Simulation summary

Within PET-OMat-S (machine-learned potential), MnHfSb2 (manganese hafnium antimonide) in No. 164 is found to have a C44 of 80.51 GPa, an isotropic Poisson ratio (VRH) of 0.280, a longitudinal acoustic velocity (polycrystalline average) of 3.848 km/s, a polycrystalline shear wave velocity of 2.128 km/s and a Debye temperature derived from elastic moduli of 250.8 K.
Within PET-OMat-S (machine-learned potential), Sc5Co4Sn in P4/mmm is found to have a C44 of 42.15 GPa, an isotropic Poisson ratio (VRH) of 0.294, a longitudinal acoustic velocity (polycrystalline average) of 5.200 km/s, a polycrystalline shear wave velocity of 2.808 km/s and a Debye temperature derived from elastic moduli of 364.2 K.
Within r2SCAN meta-GGA, the Ti-V-Rh compound Ti3VRh4 in No. 139 (remark: doubtful) is found to have a C44 of 76.41 GPa, an isotropic Poisson ratio (VRH) of 0.351, a longitudinal acoustic velocity (polycrystalline average) of 5.838 km/s, a polycrystalline shear wave velocity of 2.800 km/s and a Debye temperature derived from elastic moduli of 384.2 K.
NaCu2SbS4 in No. 121 was studied in PET-MAD-S 1.6 (machine-learned potential), where its C44 equals 18.50 GPa, its isotropic Poisson ratio (VRH) equals 0.363, its longitudinal acoustic velocity (polycrystalline average) equals 4.519 km/s, its polycrystalline shear wave velocity equals 2.095 km/s and its Debye temperature derived from elastic moduli equals 252.1 K.
Within SevenNet-0 (machine-learned potential), the Fe-Co-Ni compound Fe3CoNi12 in No. 123 is found to have a C44 of 82.85 GPa, an isotropic Poisson ratio (VRH) of 0.353, a longitudinal acoustic velocity (polycrystalline average) of 5.397 km/s, a polycrystalline shear wave velocity of 2.570 km/s and a Debye temperature derived from elastic moduli of 387.0 K.
Within PET-OMat-S (machine-learned potential), Ta4RhFe3 in P4/mmm is found to have a C44 of 62.34 GPa, an isotropic Poisson ratio (VRH) of 0.387, a longitudinal acoustic velocity (polycrystalline average) of 4.504 km/s, a polycrystalline shear wave velocity of 1.936 km/s and a Debye temperature derived from elastic moduli of 264.3 K.
cadmium germanium arsenide in No. 115 was studied in PET-OMat-S (machine-learned potential), where its C44 equals 32.36 GPa, its isotropic Poisson ratio (VRH) equals 0.319, its longitudinal acoustic velocity (polycrystalline average) equals 3.834 km/s, its polycrystalline shear wave velocity equals 1.978 km/s and its Debye temperature derived from elastic moduli equals 220.8 K. Measurements on CdGeAs2 (I-42d) find a Poisson's ratio of 0.32 and a longitudinal speed of sound of 3.78 km/s. Measurements on CdGeAs2 (chalcopyrite, I-42d) find a Debye temperature of 240.9 K (calorimetric, extrapolated to 0 K).
Y2CoNi4Si3 (yttrium cobalt nickel silicide) in No. 115 was studied in PET-OMat-S (machine-learned potential), where its C44 equals 69.42 GPa, its isotropic Poisson ratio (VRH) equals 0.331, its longitudinal acoustic velocity (polycrystalline average) equals 5.723 km/s, its polycrystalline shear wave velocity equals 2.874 km/s and its Debye temperature derived from elastic moduli equals 391.1 K.
the Pd-Hg compound PdHg6 in No. 166 was studied in PET-OMat-S (machine-learned potential), where its C44 equals 0.84 GPa, its isotropic Poisson ratio (VRH) equals 0.417, its longitudinal acoustic velocity (polycrystalline average) equals 1.158 km/s, its polycrystalline shear wave velocity equals 0.438 km/s and its Debye temperature derived from elastic moduli equals 47.01 K.
Y2MnIr4As3 in P-4m2 was studied in SevenNet-l3i5 (machine-learned potential) (remark: not the ground state; doubtful: it relaxed to a cell whose proportions differ from the given one's by over 8%), where its C44 equals 37.31 GPa, its isotropic Poisson ratio (VRH) equals 0.375, its longitudinal acoustic velocity (polycrystalline average) equals 4.174 km/s, its polycrystalline shear wave velocity equals 1.866 km/s and its Debye temperature derived from elastic moduli equals 239.6 K.
Ti3Rh4Ni in P4/mmm was studied in PET-OMat-S (machine-learned potential), where its C44 equals 69.77 GPa, its isotropic Poisson ratio (VRH) equals 0.363, its longitudinal acoustic velocity (polycrystalline average) equals 5.444 km/s, its polycrystalline shear wave velocity equals 2.527 km/s and its Debye temperature derived from elastic moduli equals 348.9 K.
the Co-Ni compound Co3Ni in No. 139 was studied in MEAM (force field), where its C44 equals 110.3 GPa, its isotropic Poisson ratio (VRH) equals 0.305, its longitudinal acoustic velocity (polycrystalline average) equals 6.088 km/s, its polycrystalline shear wave velocity equals 3.227 km/s and its Debye temperature derived from elastic moduli equals 482.4 K.